compound; method; remark; dissociation enthalpy at 298 K [kJ/mol]; reaction entropy at 298 K and 1 bar [J/(mol K)]
gas-phase reaction [AlH2(vinyl)]2 → 2 AlH2(vinyl); PBE0-D3(BJ); not checked against measurements; 143.2; 176